{"compound": "GePbSn2(11-20)", "space_group": "P3m1, #156", "system": "6.7 Å film", "method": "PBEsol", "electron work function [eV]": 4.57}
{"compound": "CoNi2Si6(001)", "space_group": "Immm, #71", "system": "22.6 Å film", "method": "LDA", "electron work function [eV]": 4.93}
{"compound": "GeSb2SeTe3", "space_group": "R3m", "system": "sheet, 2 layers", "method": "rev-vdW-DF2", "remark": "doubtful", "electron work function [eV]": 4.48}
{"compound": "ordered PdGe0.5Si0.5(010)", "space_group": "Pmc21, #26", "system": "6.3 Å film", "method": "r2SCAN", "electron work function [eV]": 4.31}
{"compound": "TiVWN3", "space_group": "Amm2", "system": "(010) surface, 5.7 Å film", "method": "PBE", "electron work function [eV]": 4.13}
{"compound": "CHfN2Nb2(10-10)", "space_group": "P-3m1, #164", "system": "5.5 Å film", "method": "PBEsol", "electron work function [eV]": 4.22}
{"compound": "CoPZr2(010)", "space_group": "P21/m, #11", "system": "7.3 Å film", "method": "RPBE", "electron work function [eV]": 3.03}
{"compound": "nickel(II) oxide (NiO)", "space_group": "P42/mmc, #131", "system": "(101)-oriented surface, 7.3 Å film", "experimental value": "NiO (Fm-3m): work function = 6.3 eV (photoemission spectroscopy)", "method": "PBEsol", "electron work function [eV]": 5.14}
{"compound": "chromium tetraboride (CrB4)", "space_group": "Immm, #71", "system": "(110)-oriented surface, 9.6 Å film", "method": "BLYP", "remark": "doubtful", "electron work function [eV]": 4.90}
{"compound": "Ag3In(10-10)", "space_group": "P-3m1, #164", "system": "7.8 Å film", "method": "PBEsol", "electron work function [eV]": 4.33}
{"compound": "C49 hafnium disilicide(110)", "space_group": "Cmcm, #63", "system": "7.1 Å film", "experimental value": "HfSi2 (Cmcm): work function = 4.51 eV (298 K)", "method": "r2SCAN", "electron work function [eV]": 3.21}
{"compound": "N2OTi2Zr(110)", "space_group": "I4mm, #107", "system": "10.9 Å film", "method": "BLYP", "electron work function [eV]": 2.20}